Computed values

SevenNet-l3i5 (machine-learned potential) run on InAg7O4 (C2/m) (remark: doubtful: it relaxed to a cell whose proportions differ from the given one's by over 8%) finished: bulk modulus K = 34 GPa
EAM (force field) run on Cu3Au-type Cu₃Pt (remark: without LO-TO splitting) finished: highest-frequency Γ mode without LO–TO splitting = 272 cm⁻¹
rigid-ion Morse (force field) run on ordered BaZr₀.₅Ti₀.₅O₃ (P4/mmm, #123) finished: lowest ω_opt(Γ) (< 0 if imaginary) = 105.3 cm⁻¹
LDA run on α-SnO (P4/nmm), +1.6% biaxial strain in the (001) plane, other dimensions held finished: calculated minimum direct band gap = 1.888 eV [observed: unstrained SnO (P4/nmm): smallest direct gap 2.5 eV]